{"compound": "a-SiO2 slab with 4.1 surface OH per nm²", "system": "HfCl4 adsorbed on a full inhibitor layer of trimethoxy(phenyl)silane (bound by SiPh(OMe)3 + H* → SiC8H11O2* + CH4O; 2.1 per nm²), less one molecule per cell,, 1.45 nm² cell", "method": "transition-state theory on optB88-vdW//r2SCAN+rVV10", "remark": "not checked against measurements; one patch of a glass that a learned potential made; the reference layer relaxed to a lower form; the slab has a lower form; with estimated vibrations", "Arrhenius activation energy of molecular desorption (250 °C) [eV]": 1.45, "log10 of the rate constant of molecular desorption in s⁻¹ (150 °C)": 0.3, "log10 of the rate constant of molecular desorption in s⁻¹ (250 °C)": 3.6, "log10 of the rate constant of molecular desorption in s⁻¹ (350 °C)": 5.8}